- Mg5CdO6 in C2/m, +0.75% biaxial strain in the (001) plane: PBEsol hole effective mass (harmonic mean over directions) 1.302 m_e, strain energy 1.059 meV per atom, mean biaxial stress (tension positive) 2.513 GPa
- Ba2MnMoO6 in Fm-3m: PBEsol magnetic moment per atom 0.3 μ_B/atom
- ordered Sn0.5Ge0.5O2 in No. 65, uniaxial strain ε = -3% along [001]: PBE (remark: without LO-TO splitting) highest-frequency Γ mode without LO–TO splitting 742 cm⁻¹
- AlCr2NbSe6 in No. 146: LAK magnetic moment per atom 0.4 μ_B/atom
- C2HfTa in No. 115, ε_biax = -1% in the (100) plane: vdW-DF atomic volume 15 Å³ per atom
- Y2InN3 in I4/mmm: PBE0@PBE theoretical minimum direct band gap 2.634 eV
- NZr2 in No. 136, ε_biax = -1.5% in the (001) plane: PBEsol atomic volume 15 Å³ per atom
- CMoN2Ta2 in No. 38: PBE density of electronic states g(E) within roughly 0.2 eV on either side of the Fermi level 0.183 states/eV per atom
- HfSSe, 2D form: optB88-vdW VBM depth below vacuum 6.0 eV
- PbGe5C6 in P3m1: r2SCAN+D3(BJ) electron effective mass m* 0.40 m_e
- ordered PbSe0.5Te0.5 in No. 166: PET-OMat-S (machine-learned potential) atomic volume 33 Å³ per atom
- cubic BaO3Ti in No. 221, (001) plane strained biaxially by -2.4%, remaining dimensions unchanged: PBEsol electron effective mass m* 0.55 m_e [expt.: unstrained BaO3Ti (phase not stated): electron mass 10 m_e (smallest effective mass, slightly oxygen-deficient)]